HSE06 run on orthorhombic Si6VW2 (C222), (0 0 1) face, 19.3 Å film (remark: doubtful: it includes the strain energy of another functional's geometry) finished: surface energy γ = 2.36 J/m2
r2SCAN run on Ni3Si (Pm-3m), (311) surface, 5.2 Å film finished: electronic DOS in a window of about ±0.2 eV centered on the Fermi energy = 0.833 states/eV per atom
r2SCAN run on tetragonal B2RuTi2 (P4/mbm), (1 0 0) face, 11.6 Å film finished: electronic DOS in a window of about ±0.2 eV centered on the Fermi energy = 0.573 states/eV per atom
N12 run on tetragonal AsTe3Y4 (I4/mmm), (1 0 0) face, 15.0 Å film finished: electronic DOS in a window of about ±0.2 eV centered on the Fermi energy = 0.464 states/eV per atom
r²SCAN+D3(BJ) run on black P, substitutional C atom, 1 in 24 finished: unit cell dimension a = 3.254 Å, lattice constant b = 10.41 Å, c lattice constant = 4.446 Å, average distance from the impurity site to the 3 nearest atoms = 1.792 Å, relative change in volume per atom = -2.689 %
PBEsol run on triclinic Ge5PbRh8Si2 (P1), middle pair finished: electronic DOS in a window of about ±0.4 eV centered on the Fermi energy = 0.435 states/eV per atom
r²SCAN+SOC run on InGaS2 (C2/c), (001) surface, 11.9 Å film finished: valence band maximum below the vacuum level = 5.10 eV
HSE06+D3(BJ) run on hexagonal C12Ca (P6/mmm), isolated sheet, 2 layers (remark: doubtful) finished: vacuum work function = 3.47 eV
rev-vdW-DF2 run on Mg4Au2Zn (R-3m) finished: electronic DOS in a window of about ±0.4 eV centered on the Fermi energy = 0.289 states/eV per atom
HSE06 run on hexagonal Hf5N6Ti (P-6m2), Bi on the Hf site (site 3 of 3), 1 in 20 finished: electronic DOS in a window of about ±0.4 eV centered on the Fermi energy = 0.196 states/eV per atom
PBEsol run on tetragonal CuInSe8Ti4 (I-4m2) finished: electronic DOS in a window of about ±0.4 eV centered on the Fermi energy = 0.600 states/eV per atom, electron spin polarization in an energy window around E_F = 26.70 %, largest local magnetic moment (spin contribution) = 0.415 μB
PET-OMAD-S (machine-learned potential) run on monoclinic InPt4 (C2/c), Cd on the In site, 1 in 6 finished: substitutional energy = 0.69 eV
PBEsol run on orthorhombic Ga3Ir4NiY2 (C222), Al on the Ga site (4-fold site), 1 in 9 finished: electronic DOS in a window of about ±0.4 eV centered on the Fermi energy = 0.650 states/eV per atom
HISS+SOC run on YAuO (P4/nmm), (100) surface, 5.7 Å film finished: electron affinity χ = 2.98 eV
r2SCAN run on orthorhombic AlSr (Cmcm), neutral Al-on-Sr antisite defect, 32-atom cell finished: mean radial displacement of the defect's first coordination shell (positive outward) = -0.064 Å, max. displacement of host atoms = 1.361 Å
PBEsol run on orthorhombic AuCaIn (Pnma) finished: electronic DOS in a window of about ±0.4 eV centered on the Fermi energy = 0.456 states/eV per atom
r²SCAN+D4 run on hexagonal Ba2BiLi2Sb (P-6m2), (11-20) face, 9.8 Å film finished: electron affinity χ = 2.25 eV
r2SCAN run on monoclinic Nb2Te3 (P2_1/m), (0 1 0) face, 5.4 Å film finished: avg. NN distance r_NN = 2.698 Å, distance between the top and bottom atomic planes of the slab = 4.734 Å, minimum interatomic distance = 2.560 Å
Stillinger-Weber (force field) run on Cd3Zn3S4Se2 (C2), (100) surface, 18.1 Å film finished: surface energy γ = 0.93 J/m2
HSE06 run on orthorhombic Nb2O8TiV (Imm2), (1 0 0) face, 10.0 Å film (remark: doubtful: a label or description may not fit the structure that was computed) finished: net magnetization = 0.25 Bohr magnetons per atom
MACE-MPA-0 (machine-learned potential) run on monoclinic CoCu4NiPt (C2/c) finished: transverse sound velocity v_t of the polycrystalline aggregate = 2.310 km/s, θ_D^el = 334.2 K
SOGGA run on rock-salt InTe, I on the Te site, 1 in 16 (remark: doubtful) finished: substitutional energy = 0.06 eV
r2SCAN run on tetragonal As4GeSnZn2 (I-4), (1 0 0) face, 8.6 Å film finished: electron affinity χ = 4.79 eV
r2SCAN run on tetragonal Au3Ni4 (I4/mmm), (1 0 0) face, 5.5 Å film (remark: doubtful: it includes the strain energy of another functional's geometry) finished: surface energy γ = 1.27 J/m2